Within revPBE+D3(BJ), Cd$_2$SSe (Cm) is found to have an energy relative to the Cm ordering with 44% unlike pairs of 1.507 meV atom⁻¹.